Within optB88-vdW//r2SCAN+rVV10, the reaction N-H* + SiMe3Cl → N-SiMe3* + HCl (SiMe3Cl = chlorotrimethylsilane) on amorphous Si3N4 with 4.3 NH2 and 4.3 NH per nm² (1.16 nm² cell) (remark: not checked against measurements; its edge-sharing tetrahedra may be unusually reactive; one patch of a glass that a learned potential made; the adsorbed by-product has given its proton to another atom; the slab has a lower form) is found to have a reaction energy before product desorption, relative to the separated reactants of -0.76 eV and a gaseous product desorption energy of 0.77 eV.
the CHCCHCHCHCHO + O → CHCCHCCHCHO + OH reaction with all species adsorbed on Ru(0001) was studied in RPBE//rev-vdW-DF2 (remark: not checked against measurements), where its reaction energy with each species adsorbed separately equals 0.41 eV.
Within PBE0-D3(BJ)//ωB97X-D3(BJ), gaseous MnS⁻ (septet, anion of: manganese monosulfide) (remark: the quintet is spin-contaminated, so the true gap may differ much; a ground state's spin is unsure) is found to have a spin-state splitting E$_{el}$(quintet) − E$_{el}$(septet) of 0.28 eV.
An In atom (with a share of the trapped electrons; neighbours O at 2.11, 2.11, 2.13 and 2.28 Å; nearest metal In at 3.11 Å; 2.1 Å from the defect) at an O vacancy (charge 0; the missing O was bonded to 2 In, 1 Ga and 1 Zn; nearest metals In at 1.9 Å, Zn at 2.0 Å, Ga at 2.0 Å, In at 2.1 Å and Zn at 3.3 Å) in amorphous InGaZnO$_{4}$ (a-InGaZnO$_{4}$) was studied in HSE06 on r2SCAN geometries (remark: such values missed their lab check, which had only other elements; a learned potential made the glass), where its C_Q (e²qQ/h) of ¹¹⁵In equals -222 MHz and its quadrupolar asymmetry parameter η$_{Q}$ equals 0.10.
the reaction CH3C(O)O* + O* → CH2C(O)O* + OH* on Ir(111) was studied in r2SCAN+rVV10//rev-vdW-DF2 (remark: the same calculation in rev-vdW-DF2 missed its lab check), where its activation energy E$_{a}$ (reference: reactants adsorbed separately) equals 1.81 eV.
Within ωB97M-V//r2SCAN+rVV10, H$_{2}$O on Ge(100)(2×1) with a single SH and a single H on each dimer, the SH groups aligned on one side of the row (molecular adsorbate, areal density 0.78 nm⁻²) (remark: not checked against measurements) is found to have an adsorbate binding energy E$_{b}$ (more negative = stronger binding) of -0.44 eV.
Within r2SCAN molecular dynamics, the recoil ejection of H from the surface of α-quartz SiO2(10-10) with 7.6 vicinal silanols per nm² (outermost H coordinated to 1 O of the surface, one run after a 7.694 eV kick straight out along the normal, lateral cell area 1.31 nm², 0 K) is found to have a perpendicular kinetic energy E$_{⊥}$ of H at 1.42 fs of 6.94 eV, a perpendicular kinetic energy E$_{⊥}$ of H at 3 fs of 4.49 eV, a perpendicular kinetic energy E$_{⊥}$ of H at 4.98 fs of 1.94 eV, a perpendicular kinetic energy E$_{⊥}$ of H at 8.35 fs of 0.64 eV and a perpendicular kinetic energy E$_{⊥}$ of H at 13.93 fs of 0.29 eV.
the hydroxylated (0001) face of hexagonal-phase La$_{2}$O$_{3}$ in a rearranged configuration with OH, after adsorbing 1.7 molecules of HF per square nanometer (1.20 nm² slab cell) was studied in r2SCAN+rVV10 (remark: a rebuilt layer, which a real surface needn't reach; from a provisional projection), where its mean ICOHP of the intact La–O back bonds before modification, for surface La bonded to 1 F of the added atoms equals -3.35 eV and its back-bond strength as mean ICOHP after modification, intact La–O bonds of surface La bonded to 1 added F equals -3.15 eV.
A Zr-on-Hf substitution in monoclinic hafnia (M$_{tot}$ = 0 μ_B at q = 0, M$_{tot}$ = 1 μ_B at q = -1) was studied in r2SCAN meta-GGA (remark: one charge would lose its carrier to a band; this method missed its lab check), where its acceptor level (0/−) above E$_{v}$ equals 4.71 eV and its acceptor level (0/−) below E$_{c}$ equals -0.13 eV.
Ce-doped tetragonal HfO$_{2}$ (P42/nmc) with 6.25% of the cation sites substituted (zero external stress, random alloy modelled by one Hf$_{30}$Ce$_{2}$O$_{64}$ SQS) was studied in DFT (PBEsol), where its smallest of the three pseudocubic lattice parameters equals 5.067 Å, its intermediate pseudocubic lattice parameter equals 5.070 Å and its largest pseudocubic lattice parameter equals 5.182 Å.
Within DLPNO-CCSD(T)/CBS//B3LYP-D4 plus ωB97M-V/SMD solvation, Si–C bond cleavage in the SiC or SiCO cluster model Si(OH)$_{3}$-CH$_{2}$SiH$_{3}$ by HF in aqueous solution (no further explicit waters, etchant at 1 mol/L, associative path) (remark: this method missed its lab check) is found to have a Gibbs free energy barrier at 25 °C (largest rise from the reactants or any preceding minimum) of 166.0 kJ mol⁻¹ and a log10 of the reaction rate per bond in 1/s from the Eyring equation at 25 °C with 1 M etchant of -16.3.
Mn/Ag(111) (single adatom) was studied in transition-state theory on RPBE with r2SCAN+rVV10's prefactor (remark: the same calculation in r2SCAN+rVV10 missed its lab check on barriers; only a scale, as the barrier is under 3 kT), where its k$_{hop}$ per path along the easiest direction (T = 25 °C) equals 3.2e+11 s⁻¹, its k$_{hop}$ per path along the easiest direction (T = 100 °C) equals 4.4e+11 s⁻¹, its k$_{hop}$ per path along the easiest direction (T = 250 °C) equals 6.4e+11 s⁻¹ and its k$_{hop}$ per path along the easiest direction (T = 400 °C) equals 7.8e+11 s⁻¹.
A Zn-on-Ga substitution in β-gallium(III) oxide (space group C2/m) (4i Wyckoff site, 4 O neighbours, mean distance 1.85 Å, chemical potentials set to the elemental phases) was studied in r2SCAN with HSE06 band edges (remark: not checked against measurements), where its ΔH$_{f}$ (E$_{F}$ = E$_{VBM}$ + E$_{g}$/2) equals 2.47 eV and its preferred defect charge q with the electron chemical potential at mid-gap equals -1 e.
the Σ11 (113)[1-10] symmetric tilt grain boundary in rock-salt HfN was studied in PBEsol + Landauer transport (remark: the same calculation in r2SCAN missed its lab check on pure metals' clean boundaries), where its AR equals 4.48 fΩ m², its mean electron reflection probability equals 83.5 % and its areal Landauer conductance equals 0.1863 ×10¹⁵ S/m².
Within HSE06 on r2SCAN+rVV10 geometries, wurtzite AlN with Sc on 50% of the cation sites, with the dopants filling whole columns along c (stress-free, Al24Sc24N48 cell, lowest unconstrained path found for polarization reversal in 48 formula units) is found to have a theoretical E$_{gap}$ (at the transition state) of 2.26 eV.
Within RPBE//rev-vdW-DF2, the CH$_{2}$CH(CH$_{2}$)O + O → CH$_{2}$CH(CH)O + OH reaction with all species adsorbed on Mo(321) (remark: not checked against measurements) is found to have a reaction energy with each species adsorbed separately of 0.80 eV.
Interstitial C next to interstitial H in diamond cubic Si (space group Fd-3m) (charge 0, C1 symmetry, local vibrational mode: the 2nd highest of 7, a bend or wag of H across its bond to C) was studied in r2SCAN meta-GGA, where its fraction of the mode's kinetic energy localized on the defect's H atom equals 0.91, its fraction of the mode's kinetic energy localized on the defect's C atom equals 0.08 and its vibration angle of the defect's H atom from a ⟨110⟩ direction equals 13 degrees.
Within HSE06-D3(BJ)//r2SCAN+rVV10, the reaction Al* + 3 F* + H2O(g) → Al vacancy + AlF2(OH)(g) + HF(g) at a top Al atom (originally bonded to 3 O and 3 F) on fluorine-passivated α-Al$_{2}$O$_{3}$(0001) with 15.3 fluorine atoms per nm² (1.37 nm² slab cell) (remark: r2SCAN+rVV10 missed its lab check on which materials etch) is found to have an overall reaction energy per atom removed of 5.03 eV.
An O atom (bonded to 3 Al at 1.76 to 1.95 Å; 2.6 Å from the defect's centre; 5.6 Å into the amorphous Al2O3 from the interface) at an O vacancy (charge 0; 4.5 Å into the amorphous Al2O3 from the interface) in a stack of Al2O3 on cation-terminated In0.5Ga0.5As(001) was studied in PBEsol ΔSCF on HSE06 geometries (remark: atoms' shifts narrowly missed their lab check; one small model of the interface; the alloy is an ordered stand-in), where its defect-induced shift in the O 1s binding energy of the same atom equals -0.16 eV, its initial-state O 1s binding energy shift relative to the same atom in the defect-free structure equals 0.11 eV and its final-state contribution to the O 1s core-level shift relative to the same atom without the defect equals -0.27 eV.
The reaction [C5H5N]H* + HfCl4 → [C5H5N]HfCl3* + HCl at a full inhibitor layer of pyridine (bound by pyridine + H* → C5H6N*; 1.4 per nm²) on amorphous TiO$_{2}$ surface bearing 4.1 OH groups per nm² (in-plane cell area 1.46 nm²) was studied in optB88-vdW//r2SCAN+rVV10 (remark: not checked against measurements; a lower path may exist; an unconfirmed saddle; one patch of a glass that a learned potential made; the reference layer relaxed to a lower form), where its transition-state level, with the zero of energy at the separated reactants equals -0.04 eV and its transition-state energy relative to the adsorbed state equals 1.58 eV.
interstitial H in the near-interface region of a pseudomorphic Al$_{0.25}$Ga$_{0.75}$N/GaN(0001) heterostructure (2.7 Å into the GaN from interface 1, the Ga face, (0001), of GaN against Al0.25Ga0.75N, bonded to 1 Ga + 1 N at charge +1, bonded to 3 Ga at charge -1) was studied in TASK (remark: one site in one model; the same calculation in HSE06 missed its lab check), where its trap energy E$_{T}$ − E$_{V}$ for the +1/-1 transition, with respect to the GaN valence band equals 2.42 eV.
An O atom (bonded to 1 In and 3 Zn; 3.26 Å from the defect) at interstitial H (charge +1; as a hydroxyl; nearest metals Zn at 2.5 Å, Zn at 2.5 Å, In at 2.5 Å, Ga at 2.8 Å and Ga at 2.8 Å) in a-In–Ga–Zn–O with cation ratio In:Ga:Zn = 4:2:3 was studied in r2SCAN meta-GGA (remark: such values missed their lab check; a learned potential made the glass), where its C_Q(¹⁷O) equals -3.40 MHz and its quadrupolar asymmetry parameter η$_{Q}$ equals 0.62.
a single Cu adatom on Cu(111) with a quarter monolayer of S was studied in DFT (PBEsol) (remark: the same calculation in r2SCAN+rVV10 missed its lab check on metal adatoms; the added element's arrangement is assumed), where its atomic adsorption energy with respect to the isolated atom (negative means binding) equals -3.876 eV.
polar orthorhombic ZrO$_{2}$ with Ti substituting for 6.25% of the cations ((001) film with ε$_{xx}$ = ε$_{yy}$ = -2% in the film plane, one Zr$_{30}$Ti$_{2}$O$_{64}$ SQS supercell, homogeneous reversal, former spacer layers carrying the polarization afterwards and former polar layers acting as spacers) was studied in DFT (PBEsol) (remark: not checked against measurements), where its ΔE$_{sw}$ (switching barrier) equals 44.2 meV per formula unit, its energy difference between the reversed and initial states at fixed dopant positions equals 0.0 meV per formula unit and its P$_{sp}$ (half the switching charge along c) equals 61.9 μC cm⁻².
Sb on Sc's site in Al3Sc (space group Pm-3m) was studied in r2SCAN meta-GGA (remark: not checked against measurements), where its ΔE$_{f}$ relative to the most stable Sb site (Al-rich limit set by E$_{f}$ = 0 for a native defect) equals 0.90 eV, its ΔE$_{f}$ relative to the most stable Sb site (Sc-rich limit set by E$_{f}$ = 0 for a native defect) equals 4.36 eV and its formation energy relative to the most stable Sb site, at the midpoint of the chemical potential range equals 2.63 eV.
Within HSE06-D3(BJ)//r2SCAN+rVV10 with a CCSD(T) cluster correction, the etch step (*Ge)2(*GeH)Si(OH) + HF(g) + HF(g) → (*Ge)2(*GeH)SiF + HF(g) + H2O(g) (HF replacing OH, with a second HF as the proton's relay) on Si0.5Ge0.5(100), with OH on each dimer's Si and H on its Ge, on alternate sides of the row (at the Si that starts bonded to O at 1.66, Ge at 2.39, Ge at 2.39 and Ge at 2.46 Å, whose 1.66 Å bond breaks, 1.22 nm² cell) (remark: not checked against measurements; one random arrangement of the alloy) is found to have an energy of co-adsorption of both molecules prior to reaction (exothermic negative) of -1.00 eV, a reaction energy ΔE$_{r}$ (free reactants → free products) of -0.35 eV, a ΔE$_{rxn}$ from isolated reactants to adsorbed products (before desorption) of -1.15 eV and an energy to remove the two co-adsorbed product molecules to the gas phase of 0.81 eV.
An Er-on-Zr substitution in zircon-type ZrSiO$_{4}$ was studied in DD-RSH-CAM (remark: a lower state may be missing; a charge may not be stable; this method missed its lab check on levels), where its zero-phonon line for electron capture in charge state 0 equals 6.55 eV, its reorganization energy for electron capture by the q = 0 defect equals 1.51 eV, its average phonon energy ⟨ħω⟩ for electron trapping at a defect of charge 0 equals 77 meV, its lower bound on the HR factor for electron capture at charge 0 equals 19.6, its classical barrier height E$_{b}$ for radiationless electron capture at defect charge 0 equals 4.22 eV and its luminescence band maximum for radiative capture of an electron by the defect with charge 0 equals 5.04 eV.
Within DFT (PBEsol), an adsorbed rhodium cluster of 5 atoms on clean GaN(10-10) (unreacted adsorbed state) (remark: the same calculation in r2SCAN+rVV10 missed its lab check; a larger cell may hold a lower, longer shape) is found to have an energy of the heaped or upright form less the flat-lying form of 0.04 eV.
the second intermediate in the aqueous cleavage of the Ge-Ge bond of Ge(OGeH3)3-GeH3 (a cluster model of germanium under its native oxide) by water (3 further explicit waters, in pure water, associative path; at this point: with the bond broken and a new group on the center) was studied in B3LYP-D4/C-PCM, where its interatomic distance r(Ge-Ge) for the bond to the departing group equals 4.302 Å.
H on O's site in ferroelectric LiNbO3 (space group R3c) was studied in DD-RSH-CAM (remark: this method missed its lab check on levels), where its zero-phonon line energy E$_{ZPL}$ for capture of a hole by the defect with charge 0 equals 4.99 eV, its Franck–Condon relaxation energy on hole trapping by the 0 charge state equals 1.19 eV, its ⟨ħω⟩ (h⁺ capture, initial q = 0) equals 90 meV, its lower bound to the Huang-Rhys S factor for hole capture at a centre in charge state 0 equals 13.3, its classical barrier for nonradiative hole capture in charge state 0 equals 3.02 eV and its luminescence band maximum for radiative capture of a hole by the defect with charge 0 equals 3.79 eV.
Within r2SCAN meta-GGA, an In atom (bonded to 6 O; 2.53 Å from the defect) at interstitial H (charge -1; as a hydroxyl; nearest metals Zn at 2.4 Å, In at 2.5 Å, Zn at 2.7 Å, Zn at 2.7 Å and In at 2.9 Å) in a-In–Ga–Zn–O with cation ratio In:Ga:Zn = 2:1:2 (remark: not checked against measurements; a learned potential made the glass; metals trap two of the electrons, and in HSE06 such forms are almost never as stable as charge +1; includes a lasting rearrangement of the glass; without the cell's charged background, about 0.2 eV higher per unit of positive charge; with the core hole its sign may differ) is found to have an In 1s XPS binding energy shift (initial-state approximation) referenced to the mean of all In sites in the defect-free film of 0.59 eV and an In 1s binding energy shift in the initial-state approximation, relative to the same atom without the defect of 0.49 eV.
gaseous MgClBr (name: bromochloromagnesium) was studied in r2SCAN-D4//ωB97X-D3(BJ) (remark: not checked against measurements), where its ionization energy (adiabatic) equals 10.45 eV, its vertical first electron affinity equals 0.56 eV, its adiabatic electron affinity EA_ad equals 1.21 eV and its negative-ion vertical detachment energy equals 1.94 eV.